Simulation summary

| formula | case | method | remark | charge state of lowest formation energy with E_F at the silicon valence band edge [e] | stable charge q with the Fermi energy at the bottom of the Si conduction band [e] |
|---|---|---|---|---|---|
| O vacancy near the interface in ZrO2/SiO2/Si(001) | 2.8 Å into the amorphous ZrO2 from interface 3, the second SiO2/ZrO2 interface, bonded to 4 zirconium atoms | HISS | one site in one model; shallow levels aren't counted; the defect moves or rebonds away from this site; a lower structure may be missing | 2 | 0.00 |
| interstitial H near the HfSiO4/Si(001) interface | 0.1 Å into the Si from interface 2, the lower (001) face of Si against HfSiO4, bonded to 1 O at charge +1, bonded to 1 Si at charge -1 | HISS | one site in one model; shallow levels aren't counted; its rebonding leaves an atom further out short of a bond | 1 | -1 |
| P_Si near the SiO2/Si(001) interface | 2.7 Å deep in Si, measured from interface 1 | r2SCAN meta-GGA | one site in one model; shallow levels aren't counted; includes a wider rearrangement of the stack | 1 | 0.00 |